Simulation summary

hybrid DFT (HSE06) predicts that NiCu2Sn4 in R-3m, #166 has an average DOS within approximately ±0.2 eV of the Fermi level of 0.317 states/eV per atom. DFT (r2SCAN) gives O substituting for N (site 3 of 4) in Ti2W5C3N4 in P3m1 (25% O) a length of lattice vector a of 2.893 Å, a length of lattice vector c of 19.84 Å, a ⟨d⟩ from the doped site to its 6 NNs of 2.231 Å and a relative variation of the volume per atom of 0.440 %. r²SCAN+D3(BJ)-ATM gives a 2D sheet of 2H-VSe2 in P6_3/mmc, #194 (thickness 1 layer) a cleaving energy of 0.32 J/m². DFT (r2SCAN) gives Sn replacing vanadium in high-pressure δ-V2O5 (substitution level 1/12) a substitution energy E_sub of 4.75 eV. SCAN predicts that Lu4S3O4 in Amm2, #38 has a calculated bandgap energy of 2.27 eV. hybrid DFT (HSE06) gives MgNiSi(010) surface in Pnma, #62 (9.9 Å thick film) (remark: doubtful: it includes the strain energy of another functional's geometry) a surface energy σ of 1.49 J/m². DFT (PBEsol) gives Ti4Mo3 in C2/m an average DOS within approximately ±0.4 eV of the Fermi level of 1.492 states/eV per atom. HISS predicts that O replacing F in a sheet of CuF3 (substitution level 1/24) has a calculated largest energy gap near the Fermi level of 4.076 eV, a calculated occupied-unoccupied gap of 4.076 eV, a net spin magnetic moment per cell of 17 μB and a largest local spin magnetic moment μ_spin of 1.354 μB. hybrid DFT (HSE06) gives TiMo2Si2C5 in R3m an average DOS within approximately ±0.4 eV of the Fermi level of 0.304 states/eV per atom. DFT (PBEsol) predicts that a neutral O vacancy (next to 2 Ti) in Ba3Ti2MoO9 in P-3m1, #164 (30-atom host supercell, chemical potentials taken from the elemental phases) has an E_form of 5.59 eV. DFT (PBEsol) gives Sn substituting for Al in In6AlN7 in R3m (1 in 4) (remark: doubtful: it includes the strain energy of another functional's geometry) a substitution energy E_sub of 2.35 eV. hybrid DFT (HSE06) predicts that N substituting for C (next to 6 Ta) in Zr2Ta2MoC5 in C2/m (1 in 15) has a substitution energy E_sub of -0.90 eV.